First-principles data

crystal  case  functional  remark  removal energy at the easiest site found, with any ligands taken from the surface [eV]
initially bare Pd(110), after adsorbing 4.7 Cl per nm²  removal of one surface atom as Pd(g), 0.86 nm² cell  rev-vdW-DF2//r2SCAN+rVV10  not checked against measurements; an upper bound; its electronic state is in doubt; r2SCAN+rVV10's magnetism here may be an artefact  4.35
silanol-terminated alpha-quartz SiO2 (0001) surface (9.7 geminal OH/nm²) after a HF uptake of 5.6 molecules/nm²  removal of one surface atom as H2O(g), 1.44 nm² surface cell  rev-vdW-DF2//r2SCAN+rVV10  not checked against measurements; an upper bound  0.63
initially bare Ru(0001), after adsorbing 11.9 N per nm²  removal of one surface atom as Ru(g), 0.76 nm² cell  r2SCAN+rVV10  not checked against measurements; a rebuilt layer, which a real surface needn't reach; an upper bound  8.11
rearranged form of bare C54-TiSi2(001), after adsorbing 5.1 H per nm²  removal of one surface atom as SiH4(g), 1.57 nm² surface cell  rev-vdW-DF2//r2SCAN+rVV10  not checked against measurements; an upper bound  1.55
rearranged OH-bearing amorphous InGaZnO4 surface at an adsorbed HCl coverage of 3.4 nm⁻²  removal of one surface atom as H2O(g), 1.16 nm² surface cell  RPBE//r2SCAN+rVV10  not checked against measurements; a rebuilt layer, which a real surface needn't reach; an upper bound; one patch of a glass that a learned potential made  0.68
Si(100) slab with HF uptake of 6.8 molecules per square nanometre, built from the bare p(2×2) surface with buckled dimers  removal of one surface atom as SiF2(g), 1.18 nm² surface cell  r2SCAN+rVV10  not checked against measurements; a rebuilt layer, which a real surface needn't reach; an upper bound  2.40
(110)-oriented NiAl with a clean surface  removal of one surface atom as Ni(g), 0.92 nm² surface cell  RPBE//r2SCAN+rVV10  not checked against measurements; an upper bound  5.21
initially unpassivated copper (110) surface with hydrogen adsorbed to an areal density of 22.3 atoms/nm²  removal of one surface atom as CuH(g), 0.72 nm² surface cell  RPBE//r2SCAN+rVV10  not checked against measurements; an upper bound  2.30
initially unpassivated aluminum (111) surface with chlorine adsorbed to an areal density of 10.9 atoms/nm²  removal of one surface atom as AlCl3(g), 0.83 nm² surface cell  rev-vdW-DF2//r2SCAN+rVV10  not checked against measurements; a rebuilt layer, which a real surface needn't reach; an upper bound  1.25
initially pristine α-Al2O3(0001) with HF adsorbed at 7.3 nm⁻²  removal of one surface atom as H2O(g), 1.37 nm² surface cell  r2SCAN+rVV10  not checked against measurements; a rebuilt layer, which a real surface needn't reach; an upper bound  1.70
RuAl(110) + 12.0 S/nm² (adsorbed on the bare surface)  removal of one surface atom as Ru(g), 1.00 nm² surface cell  r2SCAN+rVV10  not checked against measurements; a rebuilt layer, which a real surface needn't reach; an upper bound; r2SCAN+rVV10's magnetism here may be an artefact  6.79
initially bare Ag(111), after adsorbing 1.2 Cl per nm²  removal of one surface atom as AgCl(g), 0.86 nm² cell  r2SCAN+rVV10  not checked against measurements; an upper bound  3.94
initially bare Si0.5Ge0.5(100), with buckled dimers (p(2×2)), after adsorbing 4.9 HCl per nm²  removal of one surface atom as SiCl3(g), 1.23 nm² surface cell  RPBE//r2SCAN+rVV10  not checked against measurements; a rebuilt layer, which a real surface needn't reach; an upper bound; one random arrangement of the alloy  2.06
originally adsorbate-free Ge(100) with buckled dimer rows in p(2×2) order, with 7.8 Br nm⁻² added by adsorption  removal of one surface atom as GeBr4(g), 1.28 nm² surface cell  r2SCAN+rVV10  not checked against measurements; a rebuilt layer, which a real surface needn't reach; an upper bound  2.95
hydroxylated anatase-phase TiO2(001), 4.7 terminal OH per nm², after adsorbing 6.2 HCl per nm²  removal of one surface atom as TiCl4(g), 1.28 nm² surface cell  RPBE//r2SCAN+rVV10  not checked against measurements; an upper bound  0.07
initially bare bixbyite In2O3(111), after adsorbing 5.1 HF per nm²  removal of one surface atom as H2O(g), 1.78 nm² cell  rev-vdW-DF2//r2SCAN+rVV10  not checked against measurements; a rebuilt layer, which a real surface needn't reach; an upper bound  0.94
4H-SiC(0001) surface with one OH on every topmost Si atom, after substitution of Cl for 1.0 OH per nm²  removal of one surface atom as SiCl(g), 0.98 nm² surface cell  r2SCAN+rVV10  not checked against measurements; an upper bound; on the hexagonally stacked one of this polytype's two terraces; the starting surface has a lower form  9.39
GaN(0001), with OH on three in four of the top Ga atoms and H2O on the rest, after replacing 5.7 OH per nm² by Cl  removal of one surface atom as GaCl3(g), 1.05 nm² cell  HSE06//r2SCAN+rVV10  not checked against measurements; a rebuilt layer, which a real surface needn't reach; an upper bound; the polar slab has an unscreened field; the starting surface has a lower form  3.88
reconstructed, initially bare β-Ga2O3(010) surface with 2.9 HF/nm² adsorbed  removal of one surface atom as GaF3(g), 1.37 nm² surface cell  rev-vdW-DF2//r2SCAN+rVV10  not checked against measurements; a rebuilt layer, which a real surface needn't reach; an upper bound  4.80
Br-substituted hydroxylated hexagonal La2O3(0001) (rearranged OH termination, 10.0 OH replaced per nm²)  removal of one surface atom as LaBr3(g), 1.20 nm² surface cell  RPBE//r2SCAN+rVV10  not checked against measurements; a rebuilt layer, which a real surface needn't reach; an upper bound  1.87
initially unpassivated iridium (111) surface with chlorine adsorbed to an areal density of 3.9 atoms/nm²  removal of one surface atom as IrCl3(g), 0.76 nm² surface cell  RPBE//r2SCAN+rVV10  not checked against measurements; an upper bound  5.16
initially bare m-HfO2(-111) after substitution of 3.1 O/nm² by 2 Br per O removed  removal of one surface atom as HfBr4(g), 1.31 nm² surface cell  RPBE//r2SCAN+rVV10  not checked against measurements; an upper bound  1.58
initially unpassivated tungsten (110) surface with fluorine adsorbed to an areal density of 10.6 atoms/nm²  removal of one surface atom as WF4(g), 0.85 nm² surface cell  rev-vdW-DF2//r2SCAN+rVV10  not checked against measurements; an upper bound  6.55
initially bare AlN(10-10) after substitution of 3.2 N per nm², each by 3 Cl  removal of one surface atom as AlCl3(g), 0.93 nm² surface cell  rev-vdW-DF2//r2SCAN+rVV10  not checked against measurements; an upper bound  3.24